{"formula": "the reaction WO2Cl2(g) + 3/2 HCHO(g) → W(s) + 3/2 CO2(g) + 2 HCl(g) + 1/2 H2O(g)", "xc": "ωB97M(2) with measured sublimation enthalpies", "remark": "the same calculation in ωB97M-V missed its lab check", "298 K reaction enthalpy [eV]": 0.11}